We ran r2SCAN on Ge_Si in Ag2ZnSiTe4 (I-42m) (1-in-5 replacement) and found that its substitution energy E_sub is 0.09 eV.

We ran BEEF-vdW on vanadium at the antimony position in Sb2Se2Te (R-3m) (1-in-14 replacement) (remark: doubtful) and found that its substitution energy E_sub is -0.53 eV.

When Sn substituting for Al in VNi2Al (Fm-3m) (1 in 8) is calculated with HSE06 (remark: doubtful: it includes the strain energy of another functional's geometry), the substitution energy E_sub is 0.77 eV.

We ran r2SCAN+SOC on Sb substituting for Bi in Pd3Bi2S2 (I213) (1 in 8) (remark: doubtful: it includes the strain energy of another functional's geometry) and found that its substitution energy E_sub is -0.02 eV.

When Sc_Nb in WC-type NbN (P-6m2) (1-in-18 replacement) is calculated with OFR2 (remark: doubtful: it includes the strain energy of another functional's geometry), the substitution energy E_sub is 0.03 eV.

When Zn substituting for Co (site 2 of 3) in La2Co5B4 (Fmmm) (1 in 15) is calculated with HSE06, the substitution energy E_sub is 1.82 eV.

We ran MACE-MPA-0 (machine-learned potential) on Au_Pt in Cu3Au-type Pt3In (1-in-24 replacement) and found that its substitution energy E_sub is 0.31 eV.

When Hf substituting for Zr in ZrCu2Ga (P63/mmc) (1 in 8) is calculated with r2SCAN+SOC, the substitution energy E_sub is 0.20 eV.

When Cd_Ag in Ba2AgZn3 (Fmmm) (1-in-4 replacement) is calculated with PBEsol, the substitution energy E_sub is 0.00 eV.

When Si substituting for In (site 3 of 4) in In7P6As (Imm2) (1 in 14) is calculated with PBEsol (remark: doubtful), the substitution energy E_sub is 0.88 eV.

We ran r2SCAN on Br_O in MgO2 (Pa-3) (1-in-32 replacement) and found that its substitution energy E_sub is 3.80 eV.

We ran SevenNet-0 (machine-learned potential) on N_O (site 1 of 3) in CaHfGeO5 (C2/c) (1-in-20 replacement) and found that its substitution energy E_sub is 5.37 eV.

When Ni substituting for V in MgVGaO4 (Imma) (1 in 4) is calculated with r2SCAN (remark: doubtful: the cells may differ in a second way, such as a distortion that only some of them made, so their differences needn't come from the stated change), the substitution energy E_sub is 2.75 eV.

When Cu_Rh in FeRh2In (Fm-3m) (1-in-16 replacement) is calculated with PBEsol, the substitution energy E_sub is 0.81 eV.

We ran r2SCAN+rVV10 on Mg_Mn in MnNiF6 (R-3) (1-in-4 replacement) and found that its substitution energy E_sub is 1.16 eV.

When P_Bi in Ba5Sn2Bi (Fmmm) (1-in-4 replacement) is calculated with r2SCAN, the substitution energy E_sub is 0.64 eV.